Simulation summary

- NiGeO<sub>3</sub> in R-3: spin-polarised G0W0@HSE06 onset of empty d states above E<sub>C</sub> in HSE06-based G0W0 0.97 eV
- Mo3C2 in Fddd: DFT-r2SCAN bulk modulus B<sub>0</sub> 272 GPa